Simulation summary

Q: What does ωB97M-V//ωB97X-D3(BJ) give for the gas-phase oxidative addition MoHCp(CO)2 + CH4 → MoH2(CH3)Cp(CO)2 (remark: this method missed its lab check on transition metals' reaction enthalpies; the path may end in a higher isomer of the product)?
A: The enthalpy of reaction at 298 K is -5.5 kJ mol⁻¹, the ΔrG(100 °C, 1 bar) is 50.5 kJ mol⁻¹, the ΔrG(200 °C, 1 bar) is 65.3 kJ mol⁻¹, the ΔrG(300 °C, 1 bar) is 79.9 kJ mol⁻¹ and the ΔrG(400 °C, 1 bar) is 94.1 kJ mol⁻¹.

Q: What does PW6B95-D3(BJ)//ωB97X-D3(BJ) give for the gas-phase reaction GeCl4 + HBr → GeBrCl3 + HCl?
A: The enthalpy of reaction at 298 K is -7.5 kJ mol⁻¹.

Q: What does PW6B95-D3(BJ)//ωB97X-D3(BJ) (ωB97X-V for some structures) give for the gas-phase reaction Ru(C2H5)Cp(CO)2 + SiH(OSiH3)3 → RuH(C2H5)(CO)2 + Si(OSiH3)3(cyclo[CHCHCHCHCH]) (second reactant: a molecular model of a hydride; surface modeled: silica) (remark: not checked against measurements)?
A: The enthalpy of reaction at 298 K is 157.4 kJ mol⁻¹.

Q: What does r²SCAN-D4//ωB97X-D3(BJ) give for the gas-phase reaction VOCl3 + HCOOH → VO(HCOO)Cl2 + HCl (remark: the same calculation in ωB97M-V missed its lab check on transition metals' reaction enthalpies)?
A: The enthalpy of reaction at 298 K is 18.8 kJ mol⁻¹.

Task: estimate the PW6B95-D3(BJ)//ωB97X-D3(BJ) result for the gas-phase ligand exchange Rh(acac)(cod) + SiCl4 → Rh(cod)Cl + SiCl3OC(CH3)(CHC(CH3)(O)) (acac: acetylacetonate, cod: 1,5-cyclooctadiene) (remark: not checked against measurements).
Answer: enthalpy of reaction at 298 K 62.2 kJ mol⁻¹

Task: estimate the CCSD(T)//ωB97X-D3(BJ) result for the gas-phase ligand exchange WBr5 + SiH2Cl2 → WHBr4 + SiHBrCl2 (remark: not checked against measurements; strong spin-orbit coupling is left out).
Answer: enthalpy of reaction at 298 K -6.6 kJ mol⁻¹

Task: estimate the r²SCAN-D4//ωB97X-D3(BJ) result for the gas-phase reaction BCl3 + CH3SH → BCl2SCH3 + HCl.
Answer: enthalpy of reaction at 298 K -7.0 kJ mol⁻¹

Q: What does r²SCAN-D4//ωB97X-D3(BJ) give for the vapor-phase conversion of ZrCl4 to Zr(CH3N(CH3)NH)Cl3 by protonolysis with (CH3)2NNH2 (byproduct HCl) (remark: the same calculation in ωB97M-V missed its lab check on transition metals' reaction enthalpies)?
A: The enthalpy of reaction at 298 K is 13.0 kJ mol⁻¹.

Q: What does PW6B95-D3(BJ)//ωB97X-D3(BJ) give for the gas-phase reaction TaBr3I2 + HI → TaBr2I3 + HBr (remark: the same calculation in ωB97M-V missed its lab check on transition metals' reaction enthalpies)?
A: The enthalpy of reaction at 298 K is 8.3 kJ mol⁻¹.

Q: What does PW6B95-D3(BJ)//ωB97X-D3(BJ) give for the gas-phase ligand exchange TaCp(CO)4 + AlCl3 → TaCl(CO)4 + AlCpCl2 (remark: not checked against measurements)?
A: The enthalpy of reaction at 298 K is 138.9 kJ mol⁻¹.

Q: What does ωB97M-V//ωB97X-D3(BJ) give for the gas-phase protolysis WO(NH2)3F + NH3 → WO(NH2)4 + HF (remark: this method missed its lab check on transition metals' reaction enthalpies)?
A: The enthalpy of reaction at 298 K is 118.5 kJ mol⁻¹, the ΔrG(100 °C, 1 bar) is 119.3 kJ mol⁻¹, the ΔrG(200 °C, 1 bar) is 119.3 kJ mol⁻¹, the ΔrG(300 °C, 1 bar) is 119.0 kJ mol⁻¹ and the ΔrG(400 °C, 1 bar) is 118.6 kJ mol⁻¹.

Task: estimate the PW6B95-D3(BJ)//ωB97X-D3(BJ) result for the gas-phase abstraction Rh(C2H4)2(acac) + O → Rh(CH3C(O)CHC(CH2)O)(C2H4)2 + OH (acac: acetylacetonate) (remark: the same calculation in ωB97M-V missed its lab check on transition metals' reaction enthalpies).
Answer: enthalpy of reaction at 298 K -38.4 kJ mol⁻¹

Task: estimate the CCSD(T)//ωB97X-D3(BJ) result for the vapor-phase conversion of GaF3 to Ga(CH3N(CH3)NH)F2 by protonolysis with (CH3)2NNH2 (byproduct HF).
Answer: enthalpy of reaction at 298 K 19.4 kJ mol⁻¹

Q: What does r²SCAN-D4//ωB97X-D3(BJ) give for the gas-phase protolysis SiCl(CH3)2(OCH3) + CH3OH → SiCl(CH3)(OCH3)2 + CH4?
A: The enthalpy of reaction at 298 K is -116.8 kJ mol⁻¹.

Task: estimate the PBE0-D3(BJ)//ωB97X-D3(BJ) result for the gas-phase protolysis Ni(EtCp)2 + HI → Ni(EtCp)I + EtCpH (EtCpH: 1-ethylcyclopentadiene) (remark: the same calculation in ωB97M-V missed its lab check on transition metals' reaction enthalpies).
Answer: enthalpy of reaction at 298 K -21.8 kJ mol⁻¹

Q: What does ωB97M-V//ωB97X-D3(BJ) give for gas-phase ligand exchange between WH(CH3)5 and SiH4 to form WH2(CH3)4 and SiH3CH3 (remark: not checked against measurements)?
A: The enthalpy of reaction at 298 K is -48.9 kJ mol⁻¹, the ΔrG(100 °C, 1 bar) is -58.3 kJ mol⁻¹, the ΔrG(200 °C, 1 bar) is -60.6 kJ mol⁻¹, the ΔrG(300 °C, 1 bar) is -62.9 kJ mol⁻¹ and the ΔrG(400 °C, 1 bar) is -65.1 kJ mol⁻¹.

Q: What does ωB97M-V//ωB97X-D3(BJ) give for the gas-phase protolysis Ru(acac)2(CO)2 + HCl → Ru(acac)Cl(CO)2 + Hacac (Hacac: acetylacetone (enol), acac: acetylacetonate) (remark: this method missed its lab check on transition metals' reaction enthalpies)?
A: The enthalpy of reaction at 298 K is 68.5 kJ mol⁻¹, the ΔrG(100 °C, 1 bar) is 44.0 kJ mol⁻¹, the ΔrG(200 °C, 1 bar) is 36.9 kJ mol⁻¹, the ΔrG(300 °C, 1 bar) is 29.9 kJ mol⁻¹ and the ΔrG(400 °C, 1 bar) is 23.0 kJ mol⁻¹.

Q: What does PBE0-D3(BJ)//ωB97X-D3(BJ) give for the gas-phase silylation MoHCp(CO)3 + SiH4 → MoH(SiH3)(CO)3 + CpH (remark: not checked against measurements; a species has a lower, rearranged form; an atom bridges the metal and another atom in the product)?
A: The enthalpy of reaction at 298 K is 240.6 kJ mol⁻¹.

Task: estimate the r²SCAN-D4//ωB97X-D3(BJ) result for the gas-phase ligand exchange Ni(tmeda)Cl2 + Al(C2H5)3 → Ni(tmeda)(C2H5)Cl + Al(C2H5)2Cl (tmeda: tetramethylethylenediamine) (remark: not checked against measurements; a ground state's spin is unsure).
Answer: enthalpy of reaction at 298 K 16.6 kJ mol⁻¹

Q: What does r²SCAN-D4//ωB97X-D3(BJ) give for the gas-phase abstraction Rh(C2H4)2(acac) + F → Rh(CH3C(O)CHC(CH2)O)(C2H4)2 + HF (acac: acetylacetonate) (remark: the same calculation in ωB97M-V missed its lab check on transition metals' reaction enthalpies)?
A: The enthalpy of reaction at 298 K is -183.8 kJ mol⁻¹.

Q: What does ωB97M-V//ωB97X-D3(BJ) give for the gas-phase reaction Hf(CH3O)3Cp + Si(OH)3(Si(OH)3) → Hf(Si(OH)3)(CH3O)2Cp + Si(OH)3(OCH3) (second reactant: a molecular model of an oxygen vacancy, which is an Si-Si bond; surface modeled: silica) (remark: not checked against measurements)?
A: The enthalpy of reaction at 298 K is 13.8 kJ mol⁻¹, the ΔrG(100 °C, 1 bar) is 11.5 kJ mol⁻¹, the ΔrG(200 °C, 1 bar) is 10.9 kJ mol⁻¹, the ΔrG(300 °C, 1 bar) is 10.3 kJ mol⁻¹ and the ΔrG(400 °C, 1 bar) is 9.7 kJ mol⁻¹.

Task: estimate the r²SCAN-D4//ωB97X-D3(BJ) result for the gas-phase protolysis TaH3Cp2 + HCl → TaH3CpCl + CpH (remark: the same calculation in ωB97M-V missed its lab check on transition metals' reaction enthalpies).
Answer: enthalpy of reaction at 298 K 58.8 kJ mol⁻¹

Q: What does ωB97M-V//ωB97X-D3(BJ) (ωB97X-V for some structures) give for the gas-phase oxidative addition RuCl4 + HI → RuHCl4I (remark: this method missed its lab check on transition metals' reaction enthalpies; a ground state's spin is unsure; spin-contaminated; a species has a lower, rearranged form)?
A: The enthalpy of reaction at 298 K is 113.3 kJ mol⁻¹, the ΔrG(100 °C, 1 bar) is 159.6 kJ mol⁻¹, the ΔrG(200 °C, 1 bar) is 171.8 kJ mol⁻¹, the ΔrG(300 °C, 1 bar) is 183.8 kJ mol⁻¹ and the ΔrG(400 °C, 1 bar) is 195.6 kJ mol⁻¹.

Q: What does PW6B95-D3(BJ)//ωB97X-D3(BJ) give for the gas-phase ligand exchange VCl4 + SiH3N(CH3)2 → V(N(CH3)2)Cl3 + SiH3Cl (remark: not checked against measurements)?
A: The enthalpy of reaction at 298 K is -55.5 kJ mol⁻¹.

Task: estimate the PW6B95-D3(BJ)//ωB97X-D3(BJ) result for the gas-phase ligand exchange GaF3 + Si(CH3)3(N(CH3)2) → Ga(N(CH3)2)F2 + SiF(CH3)3 (remark: not checked against measurements).
Answer: enthalpy of reaction at 298 K -77.7 kJ mol⁻¹

Q: What does r²SCAN-D4//ωB97X-D3(BJ) give for the gas-phase ligand exchange Ta((CH3)3CN)(N(CH3)2)3 + SiH(CH3)3 → TaH((CH3)3CN)(N(CH3)2)2 + Si(CH3)3(N(CH3)2) (remark: not checked against measurements)?
A: The enthalpy of reaction at 298 K is 38.9 kJ mol⁻¹.

Q: What does ωB97M-V//ωB97X-D3(BJ) give for gas-phase ligand exchange between HfF4 and SiH(CH3)3 to form HfHF3 and SiF(CH3)3 (remark: not checked against measurements)?
A: The enthalpy of reaction at 298 K is 56.2 kJ mol⁻¹, the ΔrG(100 °C, 1 bar) is 51.9 kJ mol⁻¹, the ΔrG(200 °C, 1 bar) is 50.7 kJ mol⁻¹, the ΔrG(300 °C, 1 bar) is 49.5 kJ mol⁻¹ and the ΔrG(400 °C, 1 bar) is 48.2 kJ mol⁻¹.

Task: estimate the CCSD(T)//ωB97X-D3(BJ) result for F + SiH3N(CH3)2 → HF + SiH2N(CH3)2 (abstraction, gas phase).
Answer: enthalpy of reaction at 298 K -192.9 kJ mol⁻¹

Task: estimate the r²SCAN-D4//ωB97X-D3(BJ) result for the formation of Ta(SiCl3)(CH3)3Cl from Ta(CH3)3Cl2 and SiCl2 via gas-phase insertion (remark: the same calculation in ωB97M-V missed its lab check on transition metals' reaction enthalpies).
Answer: enthalpy of reaction at 298 K -86.1 kJ mol⁻¹

Task: estimate the PW6B95-D3(BJ)//ωB97X-D3(BJ) result for the gas-phase protolysis NbH3Cp2 + HCl → NbH2Cp2Cl + H2 (remark: the same calculation in ωB97M-V missed its lab check on transition metals' reaction enthalpies).
Answer: enthalpy of reaction at 298 K -72.8 kJ mol⁻¹

Task: estimate the ωB97M-V//ωB97X-D3(BJ) result for the oxidative addition of HCl to Rh(hfac)(CO) in the gas phase, giving RhH(hfac)Cl(CO) (hfac: hexafluoroacetylacetonate) (remark: this method missed its lab check on transition metals' reaction enthalpies).
Answer: enthalpy of reaction at 298 K -106.3 kJ mol⁻¹, ΔrG(100 °C, 1 bar) -52.2 kJ mol⁻¹, ΔrG(200 °C, 1 bar) -37.4 kJ mol⁻¹, ΔrG(300 °C, 1 bar) -22.6 kJ mol⁻¹ and ΔrG(400 °C, 1 bar) -8.0 kJ mol⁻¹

Task: estimate the PW6B95-D3(BJ)//ωB97X-D3(BJ) result for the formation of Ta(SiClF2)(CH3)3Cl from Ta(CH3)3Cl2 and SiF2 via gas-phase insertion (remark: the same calculation in ωB97M-V missed its lab check on transition metals' reaction enthalpies).
Answer: enthalpy of reaction at 298 K -75.3 kJ mol⁻¹